| Compound | Space group | Case | Method | Calculated band gap [eV] | expt. |
|---|---|---|---|---|---|
| Ca2ZnAl3 | R-3m | - | HSE | 0.0 | - |
| Cu2AgC3N3S3 | Cm | - | GGA-PBEsol | 2.0 | - |
| PtSn | P213, No. 198 | on the lattice of RhSn | HSE | 0.0 | unstrained PtSn (B8_1, P63/mmc): band gap 0 eV (a metal, no gap) |
| Sc3RuAg2 | P4/mmm, No. 123 | +2% uniaxial strain along [001] | HSEsol | 0.0 | - |
| CdI2-type silicon disulfide | P-3m1, No. 164 | +1% uniaxial strain along [11-20] | r²SCAN0 | 3.1 | - |
| In3Al2P3As2 | Imm2 | - | HSE | 1.6 | - |
| Zr3SSeTe4 | P3m1 | - | LDA (VWN) | 0.0 | - |
| CaPtSiGe2 | I4mm | - | PBEsol+SOC | 0.0 | - |
| Ag2In2SSe3 | C2 | - | HSE | 1.1 | - |
| LuAuSi | P63mc, No. 186 | - | HISS+SOC | 0.0 | - |
| SrCaS2 | R-3m, No. 166 | - | HSE | 3.4 | - |
| Sn2WS5Se | P3m1, No. 156 | - | optB88-vdW | 0.0 | - |